When (Al, F) co-doped rutile TiO₂ with 1 Al replacing Ti and 1 F replacing O in 16 formula units (most stable configuration found, cell and ions fully relaxed, Cm symmetry, ideal rutile axes (a ≤ b)) is calculated with PBEsol (remark: the same calculation in PBEsol on the r2SCAN+rVV10 structure missed its lab check), the optical permittivity along a is 6.73, the optical permittivity along b is 6.73 and the optical permittivity along c is 8.14.
When the reaction CH3CHCH* → CH3CCH* + H* on Ni/Si-terminated NiSi(111) is calculated with RPBE//rev-vdW-DF2, the activation barrier from the adsorbed reactant is 1.48 eV.
We ran r²SCAN on HSE06 geometries on magnesium at the aluminum position (Mg_Al) in 2H-aluminum nitride (charge 0, spin 1/2, about C3v symmetry, nucleus: Al with 4 N at 1.89 to 1.90 Å, 2.87 Å from the atom with the most spin) and found that its quadrupole coupling eQVzz/h of ²⁷Al is 1.39 MHz and its net spin on the atom (in its Voronoi cell) is -0.004 electrons.
We ran PBEsol on the perovskite modification of SrSnO₃ ((111) epilayer, in-plane strain -2%, space group P21/c, pseudocubic a ≤ b ≤ c, monodomain, strain clamped, T = 0 K) (remark: not checked against measurements) and found that its permittivity between fields of ±1 MV/cm (normal to the film) is 16.7, its polarization induced by 1 MV/cm (normal to the film) is 1.39 μC/cm² and its energy density stored at 1 MV/cm (normal to the film) is 0.69 J/cm³.
We ran scalar-relativistic r²SCAN on the Cs–Pt pair (neutral atoms, isolated) (lowest electronic state found, head-on collision, vs. center-of-mass energy) (remark: not checked against measurements) and found that its distance of closest approach (at 300 eV) is 1.029 Å, its distance of closest approach (at 1000 eV) is 0.774 Å and its distance of closest approach (at 3000 eV) is 0.570 Å.
We ran scalar-relativistic r²SCAN on an isolated pair of neutral Zr and Tl atoms (lowest electronic state found, classical scattering by the repulsive part of the potential, Tl striking Zr at rest, by laboratory energy) (remark: not checked against measurements) and found that its nuclear stopping cross section (at 324 eV) is 778 eV Å², its nuclear stopping cross section (at 972 eV) is 1480 eV Å², its nuclear stopping cross section (at 3240 eV) is 2840 eV Å² and its nuclear stopping cross section (at 9721 eV) is 4700 eV Å².
We ran ωB97M-V//r²SCAN+rVV10 on the reaction NH3(g) + H* → NH2* + H2(g) (exchange with a surface group; the two bonds swap partners) at a surface Si atom on H-covered 4H-SiC(0001) (0.98 nm² cell) (remark: not checked against measurements) and found that its adsorption energy before reaction (negative if bound) is -0.11 eV, its reaction energy (from the separated reactants to the separated products) is -0.52 eV, its reaction energy (from the separated reactants to the adsorbed products, before desorption) is -0.58 eV and its desorption energy of the gaseous product is 0.05 eV.
When a surface O atom (bonded to H, Ti and 2 Sr; donating an H bond to O; 1.5 Å below the surface's top heavy atom; one of 4 alike) of hydroxylated tetragonal SrTiO3(001), SrO-ended, with 3.3 OH that bridge two Sr and 3.3 lattice OH per nm² is calculated with r²SCAN+rVV10 (remark: the real surface's full reconstruction is left out; the surface is metastable, as it has a lower form), the bond length O-H is 1.01 Å, the bond length O-Ti is 2.09 Å, the shortest bond length O-Sr is 2.54 Å, the longest bond length O-Sr is 2.55 Å and the hydrogen-bond length from H to its acceptor (donated to O) is 1.55 Å.
When SOCl2 adsorbed on α-quartz SiO2(0001) with 9.7 geminal silanols per nm² (coverage 0.70 per nm², intact) is calculated with rev-vdW-DF2//r²SCAN+rVV10 (remark: the same calculation in r2SCAN+rVV10 missed its lab check), the adsorption energy (negative if bound) is -0.30 eV.
We ran PBEsol on La,Ge-codoped m-ZrO₂ (P21/c), 12.5% La and 6.25% Ge per cation site, compensating V_O on 3.12% of O sites (fully relaxed Zr₂₆La₄Ge₂O₆₂ supercell, one special quasi-random structure) and found that its mean static permittivity (at fixed strain) is 21.3, its lowest principal static permittivity (at fixed strain) is 18.1, its middle principal static permittivity (at fixed strain) is 22.4 and its highest principal static permittivity (at fixed strain) is 23.3.
We ran HSE06 on r²SCAN+rVV10 geometries on Sc,Ta:HfO₂, orthorhombic Pbcn, 6.25% Sc + 6.25% Ta on cation sites (fully relaxed Hf₂₈Sc₂Ta₂O₆₄ supercell, one special quasi-random structure) (remark: not checked against measurements) and found that its theoretical band gap (counting any defect levels) is 5.9 eV.
When N on Si's site next to Zn on Si's site in diamond cubic Si [Fd-3m] (charge -1, C3v symmetry, local vibrational mode: the only one, 2-fold degenerate) is calculated with RPBE at r²SCAN's lattice, the harmonic wavenumber (64-site cell, one k-point) is 599 cm-1.
When gaseous BBr3(PMe3) (name: tribromo(trimethylphosphine)boron) is calculated with PBE0-D3(BJ)//ωB97X-D3(BJ) (remark: not checked against measurements), the vertical ionization energy is 8.92 eV, the adiabatic ionization energy is 8.65 eV, the adiabatic electron affinity (the anion is in loosely held pieces) is 0.50 eV and the anion vertical detachment energy (the anion is in loosely held pieces) is 3.19 eV.
When MoOCl₄* + SiH₃* -> MoOCl₃* + SiH₃Cl* on Si-terminated Mo₅Si₃ (110) is calculated with harmonic transition-state theory on optB88-vdW//rev-vdW-DF2 (remark: the same calculation in rev-vdW-DF2 missed its lab check on barriers; a bond is so stretched that an adsorbate may be little more than its pieces; further bonds break past the saddle), the log10 of the backward rate constant in s⁻¹ (300 °C, per site at unit coverages) is -3.4.
When an O atom (bonded to 1 Ga at 1.86 Å and 2 Zn at 1.87 to 1.90 Å; 1.2 Å into the amorphous InGaZnO4 from the interface) in a stack of amorphous InGaZnO₄ with an amorphous HfO₂ overlayer is calculated with PBEsol ΔSCF on HSE06 geometries (remark: atoms' shifts narrowly missed their lab check; one small model of the interface), the core-level O 1s binding-energy shift (relative to the mean line inside the amorphous InGaZnO4) is -0.56 eV, the initial-state part of the O 1s shift (relative to the mean line inside the amorphous InGaZnO4) is -0.75 eV and the final-state (screening) part of the O 1s shift (relative to the mean line inside the amorphous InGaZnO4) is 0.19 eV.
We ran r²SCAN+rVV10 on the reaction MoCp2H2 → MoH(C5H5)2* + H* (MoCp2H2 = bis(cyclopentadienyl)dihydridomolybdenum) at a full inhibitor layer of aniline (bound by aniline → C6H6N* + ½ H2; 2.0 per nm²), less one molecule per cell, on bare W(110) surface (1.48 nm² supercell) (remark: an unconfirmed saddle) and found that its Bader charge of the reacting W atom at the transition state is 0.14 e, its Bader charge of the reacting Mo atom at the transition state is 0.84 e and its Bader charge of the reacting H atom at the transition state is -0.43 e.
We ran LAK on LuNi [Pnma, No. 62] (relaxed using the r2SCAN functional, b the shortest axis and a the longest) and found that its product ρλ of resistivity and mean free path (constant mean free path, along a) is 12.5 ×10⁻¹⁶ Ω m², its product ρλ of resistivity and mean free path (constant mean free path, along b) is 10.1 ×10⁻¹⁶ Ω m², its product ρλ of resistivity and mean free path (constant mean free path, along c) is 25.5 ×10⁻¹⁶ Ω m² and its product ρλ of resistivity and mean free path (constant mean free path, from the conductivity's mean over directions) is 13.7 ×10⁻¹⁶ Ω m².
We ran PBEsol on baddeleyite-type (P21/c) HfO₂ with 12.5% V substitution and 3.12% charge-compensating vacancies, both as a share of cation sites (fully relaxed Hf₂₇V₄O₆₄ supercell, one special quasi-random structure) (remark: not checked against measurements) and found that its mean optical permittivity is 5.29.
When a Ga atom (bonded to 5 O; to 4 O without the defect; 2.68 Å from the defect) at an O vacancy (charge +2; the missing O was bonded to 1 In, 1 Ga and 2 Zn; nearest metals Zn at 1.8 Å, In at 2.1 Å, Zn at 2.5 Å, Ga at 2.7 Å and Zn at 3.1 Å) in amorphous In-Ga-Zn-O (In:Ga:Zn = 2:1:3) is calculated with LAK on r²SCAN geometries (remark: such values missed their lab check; a learned potential made the glass; includes a lasting rearrangement of the glass), the quadrupole coupling C_Q of ⁷¹Ga is 24.2 MHz.
When the aqueous cleavage of the Si-C bond of SiF-CH2 at a corner of the cage Si4(CH2)6, whose other corners bear H (a cluster model of SiC) by HF (3 additional explicit H₂O, etchant at 1 mol L⁻¹, associative reaction path) is calculated with ωB97M-V/C-PCM//B3LYP-D4 (remark: this method missed its lab check; the change with temperature is unreliable), the log10 of the Eyring rate per bond in s⁻¹ (80 °C, 1 mol/L of etchant) is -15.6.
We ran r²SCAN+rVV10 on one H2O molecule in SiOCN (amorphous, 11 at% H, model formula Si₄₀O₄₀N₁₈C₁₀H₁₄) (at rest in the lowest-energy site of one cell, centered 2.21 Å from the nearest atom of the pristine glass, shortest contact H–O 1.85 Å) (remark: the glass is a bond-switching model; for the intact gas, which may also react with the glass) and found that its harmonic wavenumber of the guest with the glass held still (highest mode) is 3760 cm-1, its harmonic wavenumber of the guest with the glass held still (2nd highest mode) is 3580 cm-1, its harmonic wavenumber of the guest with the glass held still (3rd highest mode) is 1610 cm-1, its harmonic wavenumber of the guest with the glass held still (4th highest mode) is 590 cm-1, its harmonic wavenumber of the guest with the glass held still (5th highest mode) is 480 cm-1 and its harmonic wavenumber of the guest with the glass held still (6th highest mode) is 440 cm-1.
When wurtzite-type AlN with lutetium substituted on 50% of the cation sites (fully relaxed Al₂₄Lu₂₄N₄₈ supercell, one special quasi-random structure) is calculated with HSE06 on r²SCAN+rVV10 geometries (remark: this method missed its lab check), the theoretical band gap (counting any defect levels) is 3.9 eV.
When the reaction Mo(CO)6 → Mo(CO)5* + CO at a full inhibitor layer of HCOOH (bound by HCOOH + NH2* → CHO2* + NH3; 4.3 per nm²) on a-Si₃N₄ surface bearing 4.3 NH₂ groups and 4.3 NH groups per nm² (in-plane cell area 1.16 nm², pressure of the gas 10 Pa) is calculated with transition-state theory on optB88-vdW//r²SCAN+rVV10 (remark: not checked against measurements; an unconfirmed saddle; its edge-sharing tetrahedra may be unusually reactive; one patch of a glass that a learned potential made; the slab has a lower form; with estimated vibrations), the log10 of the rate constant of the reaction from the adsorbed state in s⁻¹ (250 °C) is 0.1.
We ran r2SCAN on an O atom (neighbours Ga at 1.86 Å (which has 4 O), Ga at 1.92 Å (4 O), Ga at 1.95 Å (3 O); 2.98 Å from the defect) at an O vacancy (charge 0; the missing O was bonded to 2 Ga and 1 Zn; nearest metals Ga at 1.6 Å, Ga at 1.7 Å, Zn at 1.8 Å, Ga at 3.7 Å and Zn at 3.9 Å) in amorphous In-Ga-Zn-O (In:Ga:Zn = 1:3:2) (remark: such values missed their lab check; a learned potential made the glass) and found that its quadrupole coupling C_Q of ¹⁷O is 5.81 MHz and its field-gradient asymmetry η is 0.23.
When a C atom (bonded to 3 H and C; C-C 1.53 Å; one of 2 alike) of gaseous N,N'-diisopropylacetamidine (HiPr-amd) (gas phase, single molecule) is calculated with r²SCAN ΔSCF on r²SCAN+rVV10 geometries, the core-level C 1s binding energy (from the vacuum level, calibrated to one measured line) is 290.09 eV, the core-level C 1s binding-energy shift (relative to C bonded to 4 H in gaseous CH4) is -0.75 eV, the initial-state part of the C 1s shift (relative to C bonded to 4 H in gaseous CH4) is 0.03 eV and the final-state (screening) part of the C 1s shift (relative to C bonded to 4 H in gaseous CH4) is -0.78 eV.
We ran r²SCAN+rVV10 on one CO2 molecule in Si₂₇C₁₈O₄₅H₅₄ supercell representing low-k OSG (SiCOH) with 2 terminal methyls per 3 Si (most stable site in a single supercell, center 2.52 Å from the nearest unperturbed host atom, shortest guest–host distance d(O–H) = 2.55 Å) (remark: not checked against measurements; the glass is a bond-switching model) and found that its solution energy (from the free gas, negative if bound) is -0.39 eV and its zero-point correction to the solution energy is 0.03 eV.
We ran r²SCAN+rVV10//rev-vdW-DF2 on solid C4H11ClSi (SMILES C[Si](C)(C)CCl) (molecular crystal, space group Pna21, 4 formula units per primitive cell) (remark: the same calculation in rev-vdW-DF2 missed its lab check on differences between like compounds) and found that its static sublimation energy (no vibrations) is 59.0 kJ/mol and its sublimation enthalpy at 298 K is 54.1 kJ/mol.
When the reaction CH₃NC(CH₃)O* + O* → CH₃C(O)NCH₂* + OH* on the Ru(101̄5) surface is calculated with harmonic transition-state theory on optB88-vdW//rev-vdW-DF2 (remark: the same calculation in rev-vdW-DF2 missed its lab check on barriers), the log10 of the forward rate constant in s⁻¹ (200 °C, per site at unit coverages) is -5.7, the log10 of the forward rate constant in s⁻¹ (300 °C, per site at unit coverages) is -2.6, the log10 of the forward rate constant in s⁻¹ (400 °C, per site at unit coverages) is -0.4 and the log10 of the backward rate constant in s⁻¹ (300 °C, per site at unit coverages) is 0.5.
When H₂ adsorbed on the Si-terminated TaSi₂(101̄2) surface is calculated with rev-vdW-DF2, the H-H bond length within the adsorbate is 0.75 Å.
We ran scalar-relativistic r²SCAN on the Mo–Os pair (neutral atoms, isolated) (lowest electronic state found, unrestricted calculation) (remark: spin-contaminated, so the true ground state's may differ) and found that its net number of unpaired spins (0.35 Å apart) is 0.00, its net number of unpaired spins (0.4 Å apart) is 0.00, its net number of unpaired spins (0.8 Å apart) is 2, its net number of unpaired spins (1.2 Å apart) is 0.00 and its net number of unpaired spins (2 Å apart) is 2.
When the gas-phase dissociation NI2⁻ (in loosely held pieces) → NI + I⁻ is calculated with ωB97M-V//ωB97X-D3(BJ) (remark: not checked against measurements), the dissociation energy at 0 K is 0.66 eV.
When an H atom (neighbours In at 1.79 Å (which has 3 O), Ga at 1.95 Å (4 O); nearest O at 2.27 and 2.58 Å) at an O vacancy holding one H (charge -1; as H on metal; the missing O was bonded to 3 In; nearest metals In at 1.9 Å, In at 1.9 Å, In at 2.0 Å, Zn at 2.9 Å and Ga at 3.5 Å) in amorphous InGaZnO4 (cooled at 3 K/ps) is calculated with HSE06 on r²SCAN geometries (remark: such values missed their lab check, which had only other elements; a learned potential made the glass; metals trap two of the electrons, and in HSE06 such forms are almost never as stable as charge +1; includes a lasting rearrangement of the glass), the quadrupole coupling C_Q of ²H is 0.052 MHz and the field-gradient asymmetry η is 0.36.